crystal; case; functional; result
tetragonal rutile tin(IV) oxide; (001)-plane biaxial strain: -3%; CHGNet 0.3.0 (machine-learned potential); "strain energy 16.54 meV atom⁻¹; average of the two in-plane principal stresses (tension taken as positive) -7.207 GPa"
fcc iridium; uniaxial strain ε = +1.2% along [001]; PBE; "ρλ perpendicular to the c-axis 3.761 10⁻¹⁶ Ω m²; product of resistivity and electron mean free path along the c direction 3.666 10⁻¹⁶ Ω m²; strain energy 2.997 meV atom⁻¹; uniaxial stress (+ tensile, − compressive) 5.203 GPa"